First-principles data

r2SCAN meta-GGA gives NaSrIrH6 (space group P3m1, #156) an ε(0) of 10.1.
DFT (PBEsol) gives RaSe (space group Fm-3m, #225) (on the lattice of RaTe) an ε(0) of 26.2.
r²SCAN+D4 gives Mg2In3GaO8 (space group R-3m) (-3.6% biaxial strain in the (11-20) plane) an ε(0) of 9.0.
r²SCAN+D3(BJ) predicts that CdZnS2 (space group I-42d, #122) has an ε(0) of 8.8.